compound	symmetry	system	functional	remark	result
Ni₄Al	Imma	-	optPBE-vdW	-	density of states within about 0.2 eV of the Fermi level 1.068 states/eV per atom; spin polarisation near the Fermi level -17.04 %; largest spin moment on one atom 0.136 μB
Ru₅Rh	P6̄m2	(112̄0)-oriented surface, 5.4 Å slab	SOGGA	-	density of states within about 0.2 eV of the Fermi level 1.468 states/eV per atom
Sc2In3	P4/m	(100) surface, 3.5 Å film	r²SCAN	doubtful	density of states within about 0.2 eV of the Fermi level 0.963 states/eV per atom
Ru3Ir2NiAl2	P4/mmm	(110) surface, 5.8 Å film	r²SCAN	-	density of states within about 0.2 eV of the Fermi level 1.034 states/eV per atom
Ti3W4	R-3m	(0001) surface, 12.7 Å film	PBEsol	-	density of states within about 0.2 eV of the Fermi level 0.964 states/eV per atom
FePt₂Ni₆	C2/m	(100)-oriented surface, 7.7 Å slab	optPBE-vdW	-	density of states within about 0.2 eV of the Fermi level 1.381 states/eV per atom; spin polarisation near the Fermi level -65.99 %; largest spin moment on one atom 2.813 μB
ZnAl₃	C2/m	(010)-oriented surface, 7.0 Å slab	r²SCAN	-	density of states within about 0.2 eV of the Fermi level 0.398 states/eV per atom
CuSnSb	P3m1	-	HSE06	-	density of states within about 0.2 eV of the Fermi level 0.338 states/eV per atom; mean Fermi velocity 11.36 10⁵ m/s
Ge₅Te₆	C2/m	(110)-oriented surface, 17.5 Å slab	mTASK	doubtful: the cells may differ in a second way, such as a distortion that only some of them made, so their differences needn't come from the stated change	density of states within about 0.2 eV of the Fermi level 0.313 states/eV per atom
CoAl₁₂	Im3̄	(001)-oriented surface, 7.4 Å slab	r²SCAN	doubtful: the k-mesh, or the interpolation on it, may be too coarse	density of states within about 0.2 eV of the Fermi level 0.452 states/eV per atom
InGa₃	I4/mmm	(100)-oriented surface, 10.2 Å slab	HISS	doubtful	density of states within about 0.2 eV of the Fermi level 0.335 states/eV per atom
Pt₂Pd₂Sn	-	(100) surface slab, t_film ≈ 9 Å, surface ∥ parent {100}_tet	BEEF-vdW	-	density of states within about 0.2 eV of the Fermi level 0.692 states/eV per atom
PdGa₃	Cmcm	-	optB88-vdW	-	density of states within about 0.2 eV of the Fermi level 0.254 states/eV per atom
Ag8Cu	-	(001) film, about 11 Å thick ({311} on the underlying cubic axes)	MS-B86bl	-	density of states within about 0.2 eV of the Fermi level 0.290 states/eV per atom
PoSe₃	Im3̄m	(001)-oriented surface, 17.6 Å slab	HSE06	-	density of states within about 0.2 eV of the Fermi level 0.474 states/eV per atom
SrPdAuSn2	P4/nmm	(100) surface, 7.0 Å film	LDA	-	density of states within about 0.2 eV of the Fermi level 0.512 states/eV per atom